DFT results

With r²SCAN + spin-orbit coupling, we obtain for RbGeBr2F (space group P2_1/m) a magnitude of the valence-band spin splitting of 0.00 meV, a spin-splitting coefficient αVB of 0.00 eV Å, a spin-splitting energy ΔE (CB) of 0.00 meV and a conduction band spin splitting parameter αc of 0.00 eV Å.

With r²SCAN+rVV10, we obtain for Tl2TiI2Br4 (space group I4/mmm) a mh* (ab plane) of 0.79 m₀ and a hole mass parallel to the c-axis of 0.75 m₀.

With HSE, we obtain for C8H8BrN3O2S (space group P-1) a calculated energy band gap of 3.85 eV.

Calculations on Sc3Mg5 (space group Im-3m) with r²SCAN yield an unscreened free-carrier plasma energy ħω_p of 2.95 eV, an energy of the lowest-lying plasmon of 11.77 eV, a localised surface plasmon Q factor (−ε1/ε2) for 633 nm light of 0.59, an αs (opaque sample) of 38 %, a visible transmittance T_vis at a film thickness of 10 nm of 35 % and an avg. Im ε_inter for λ from 800 to 2500 nm of 42.

Calculations on C22H26Br2N2O2 (space group P-1) with r²SCAN+rVV10 shifted to the HSE06 gap yield a RI (long-wavelength limit) of 1.79, a high-frequency dielectric constant ε∞ of 3.22, an index of refraction at 589 nm of 1.85, a long-wavelength refractive-index anisotropy of 0.411, a Δn(589 nm) of 0.470 and an Abbe number (νd) of 18.

With r²SCAN, we obtain for Cu8Zn2Ga (space group C2/m) a 3d-projected local density of states at the Fermi level per eV per copper atom of 0.088, a 3d-projected local density of states at the Fermi level per eV per zinc atom of 0.008, a 4s-projected local density of states at the Fermi level per eV per gallium atom of 0.094 and a 4p-projected local density of states at the Fermi level per eV per gallium atom of 0.48.

Calculations on BaBiF7 (space group P2_1/c) with r²SCAN yield a calculated energy band gap of 2.93 eV.

With r²SCAN+rVV10, we obtain for Rb3SmP2S8 (space group P2_1) a shortest P–S distance of 2.01 Å, a shortest Sm–S distance of 2.85 Å and a shortest Rb–S distance of 3.27 Å.

With r²SCAN+U, we obtain for NiCoGeO4 (space group Imma) a shear modulus of elasticity of 84.4 GPa, a tensile modulus of 222 GPa, a Poisson's ratio of 0.32, a crystallographic density Dx of 5.93 g/cm^3, an incompressibility K of 202 GPa and an AU of 0.05.

With r²SCAN+U, we obtain for CaNi(SO4)2 (space group C2/m) an electron effective mass along b of 35 m₀.

Calculations on Ti5AgZn4 (space group P4/mmm) with r²SCAN yield a shortest Ti–Zn distance of 2.76 Å and a NN Ag–Ag separation of 2.83 Å.

With r²SCAN+rVV10, we obtain for C22H17P (space group P2_1) a hole effective mass at 12° from the c* axis of 5.7 m₀, a hole effective mass mh* at 12° from [100] of 26 m₀ and an effective hole mass parallel to b of 27 m₀.

With r²SCAN, we obtain for Sc5Se2 (space group C2/c) an intraband plasma frequency of 1.56 eV, a root mean square (RMS) electron velocity on the Fermi surface of 1.43 ×10⁵ m/s, a ρλ of 31.3 ×10⁻¹⁶ Ω m², a smallest principal plasma frequency of 1.35 eV, an ωp,max of 1.84 eV and a ρ × λ (best axis) of 23.4 ×10⁻¹⁶ Ω m².

With r²SCAN+rVV10, we obtain for C7H12N2O3 (space group P-1) a C24 of -1.0 GPa, a C25 of -0.2 GPa, a C26 of -0.3 GPa, a C34 of 3.5 GPa, a C35 of 1.2 GPa and a C36 of -1.3 GPa.

With r²SCAN+U, we obtain for Mn3In2Sb3O14 (space group C2/m) an electron effective mass along b of 0.28 m₀, an effective mass mn* for electrons 17° away from the c axis of 0.29 m₀ and an effective mass of conduction electrons along a direction inclined 17° to the reciprocal lattice vector a* of 0.32 m₀.

With r²SCAN, we obtain for LaRhPtAl2 (space group P4/nmm) a ΔEf of -1.12 eV per atom.